DFT results

r²SCAN run on FeGeSi30 (space group P1), (131) surface, no spin (remark: may be polar) finished: surface energy γ = 1.55 J m-2